Compound	Symmetry	Functional	Result
orthorhombic IrMg3O5	#31	r2SCAN meta-GGA	theoretical density 6.47 g/cm^3; formation energy with respect to competing phases 77 meV per atom; cohesive energy of the solid 5.16 eV/atom; DOS at E_F 0.19 per eV per atom
LaHfFe2	P3m1	r2SCAN meta-GGA	theoretical density 8.40 g/cm^3; formation energy with respect to competing phases 279 meV per atom; cohesive energy of the solid 4.82 eV/atom; DOS at E_F 0.78 per eV per atom
InTa2N2	P-3	r2SCAN meta-GGA	theoretical density 11.80 g/cm^3; formation energy with respect to competing phases 129 meV per atom; cohesive energy of the solid 6.54 eV/atom; DOS at E_F 0.27 per eV per atom
orthorhombic BLaRh	#65	r2SCAN meta-GGA	theoretical density 7.85 g/cm^3; formation energy with respect to competing phases 44 meV per atom; DOS at E_F 0.26 per eV per atom